GeS5Sr4 (I4, No. 79) by LAK → calculated widest band gap in the vicinity of the Fermi level 2.881 eV, calculated gap between the highest occupied and lowest unoccupied levels 2.881 eV